First-principles data

Ti2HfC (P63/mmc) by HSE06 hybrid DFT (remark: without LO-TO splitting) => top optical phonon 618 cm-1
Sc3In3BN7 (R3m) by DFT (PBEsol) (remark: without LO-TO splitting) => top optical phonon 657 cm-1
Nb3Pd (Pm-3n), same cell size and shape as V3Pd by optPBE-vdW (remark: without LO-TO splitting) => top optical phonon 342 cm-1
Na2AgCl3 (Immm), (001) plane strained biaxially by +2%, remaining dimensions unchanged by HSE06 hybrid DFT (remark: without LO-TO splitting) => top optical phonon 158 cm-1